We ran ωB97M-V without VV10//ωB97X-D3(BJ) on gaseous Mo(O)EtCl (name: chloro(ethyl)oxomolybdenum) (remark: not checked against measurements; a ground state's spin is unsure) and found that its mean static electronic polarisability is 12.2 Å^3.
We ran HSE06 ΔSCF on r2SCAN geometries on an O atom (neighbours In at 2.12 Å (which has 6 O), In at 2.19 Å (6 O), In at 2.22 Å (6 O), In at 2.30 Å (6 O); 2.67 Å from the defect) at interstitial H (charge -1; as H on metal; nearest metals In at 1.8 Å, In at 2.0 Å, In at 2.2 Å, In at 3.0 Å and In at 3.4 Å) in amorphous In2O3 (remark: not checked against measurements; a learned potential made the glass; usually not the lowest form at this charge; includes a lasting rearrangement of the glass; without the cell's charged background, about 0.2 eV higher per unit of positive charge) and found that its O 1s core-level binding energy shift relative to the O average in the defect-free film is -0.18 eV.
When tetrakis(dimethylamido)hafnium adsorbed on a full inhibitor layer of (dimethylamino)trimethylsilane (bound by SiMe3(NMe2) + H* → SiC3H9* + C2H7N; 3.9 per nm²), less one molecule per cell, on amorphous Ta2O5 with 4.7 OH per nm² (1.27 nm² cell) is calculated with transition-state theory on optB88-vdW//r2SCAN+rVV10 (remark: not checked against measurements; one patch of a glass that a learned potential made; the slab has a lower form; with estimated vibrations), the log10(k_des/s⁻¹) for molecular desorption at 150 °C is 10.0, the log10(k_des/s⁻¹) for molecular desorption at 250 °C is 11.7 and the log10(k_des/s⁻¹) for molecular desorption at 350 °C is 12.9.
We ran LDA on PBEsol geometries on randomly distributed Ti_Al substitutional defects in Al3Ti [I4/mmm] (D0₂₂ structure, 12.0 defects per 100 lattice sites, i.e. 16% of the Al sublattice) and found that its density of states at the Fermi level is 0.75 states/(eV atom).
We ran RPBE//rev-vdW-DF2 on the MoH* + H* → Mo* + H2* step on the Si-terminated (110) facet of Mo5Si3 (remark: this method puts whole depositions too far uphill) and found that its ΔE of reaction with adsorbates at infinite separation is 0.90 eV.
When the gas-phase reaction Se(OMe)2 + NH3 → Se(NH2)(OMe) + MeOH is calculated with r2SCAN-D4//PBE0-D3(BJ) (remark: not checked against measurements; the barrier from the reactants' complex may be much higher), the apparent enthalpy barrier of the single step at 298 K, relative to infinitely separated reactants is 109.7 kJ/mol.
We ran harmonic transition-state theory on RPBE//rev-vdW-DF2 on the reaction Mo(PhEt)2* → Mo(cyclo[C(CHCH3)CHCHCHCHCH])(PhEt)* + H* on Mo(110) precovered with 4.6 H per nm² (1.75 nm² cell, PhEt: ethylbenzene) (remark: any barrier to entering the layer is left out; may be too fast, as any rise to the separated fragments isn't counted) and found that its log10 of the reactive uptake coefficient at 300 °C, excluding site blocking by the layer is -10.8.
We ran CCSD(T)//ωB97X-D3(BJ) on the gas-phase ion-pair formation e⁻ + SnH3(NH2) → SnH3⁺ + NH2⁻ + e⁻ (remark: not checked against measurements) and found that its thermochemical threshold at 0 K is 10.05 eV.
We ran optB88-vdW//rev-vdW-DF2 on the C2H4 adsorbate on Rh(211) (remark: the same calculation in rev-vdW-DF2 missed its lab check) and found that its binding energy to the surface (negative if bound) is -1.56 eV and its E_form using CH4 gas and H2 gas as references is 0.75 eV.
We ran HSE06 ΔSCF on r2SCAN+rVV10 geometries on a Si atom (bonded to 3 Cl and Si) of intact adsorbed Si2Cl6 on bare MgO(100) (coverage 0.71 per nm²) (remark: not checked against measurements; a bond of the surface opens) and found that its Si 2p3/2 XPS chemical shift referenced to the Si atom bonded to Si and 3 Cl in the free Si2Cl6 molecule is -2.06 eV.
We ran r2SCAN+rVV10 on charge-compensated Sr-doped tetragonal Hf0.5Zr0.5O2 (P42/nmc) with Sr on 9.38% of cation sites and vacancies on 4.69% of O sites (fully relaxed, single Zr15Hf14Sr3O61 SQS) (remark: the tetragonal cell is distorted, and is tetragonal only on average; the cell is held, and may deform if free; nearer to cubic than to tetragonal) and found that its Born effective charge Z* of Sr (average) is 2.59 e, its Born effective charge Z* of Hf (average) is 5.27 e, its Born effective charge Z* of Zr (average) is 5.35 e and its Born effective charge Z* of O (average) is -2.65 e.
We ran PBEsol on wurtzite GaN with Sc on 8.33% of the cation sites ((0001) film at -2% biaxial strain, one quasi-random Ga44Sc4N48 cell, single domain) (remark: not checked against measurements) and found that its 33 component of the piezoelectric stress tensor e is 0.62 C/m², its 31 component of the piezoelectric stress tensor e is -0.61 C/m², its 15 component of the piezoelectric stress tensor e is -0.40 C/m² and its piezoelectric stress constant e31,f of a clamped thin film is -0.80 C/m².
When the gas-phase dissociation GeMe2Cl → GeMe2 + Cl is calculated with CCSD(T)//ωB97X-D3(BJ) (remark: not checked against measurements; a structure keeps a stray imaginary mode), the 0 K bond dissociation energy is 3.09 eV.
When Cl_O in amorphous Ga-Zn oxide (Ga:Zn = 5:1) (O site with O–Ga bonds of 1.83, 1.84 and 1.92 Å before defect formation, εF at the CBM, μ = ½E(Cl2) and ½E(O2)) is calculated with HSE06 (relaxed in HSE06) (remark: a learned potential made the glass; not checked against measurements; one site in one model; the ion has left its site, so it's more like an interstitial near a neutral vacancy), the E^f (q = -1) is 4.22 eV.
We ran r2SCAN on a fluorine dopant on a carbon site complexed with a silicon vacancy in 4H-CSi (C on h and Si on k, m = 0 μB at charge -1, m = 1 μB at charge -2, q = -2 in a metastable configuration) (remark: a lower electronic state was found; other motions may carry the capture; such barriers missed their lab check, and real ones can be far lower) and found that its Eb (Marcus), hole capture, q = -2 is 1.45 eV.
We ran LAK on r2SCAN geometries on an O atom (bonded to 3 In and 1 Ga; 3.08 Å from the defect) at an O vacancy holding one H (charge -1; as H on metal; the missing O was bonded to 2 In, 1 Ga and 1 Zn; nearest metals Ga at 1.9 Å, Zn at 1.9 Å, In at 2.1 Å, In at 2.3 Å and In at 3.7 Å) in amorphous In-Ga-Zn oxide (In:Ga:Zn = 3:1:2) (remark: such values missed their lab check; a learned potential made the glass; metals trap two of the electrons, and in HSE06 such forms are almost never as stable as charge +1; the sign means little, as η is near 1) and found that its ¹⁷O quadrupole coupling C_Q (eQV_zz/h) is 3.05 MHz.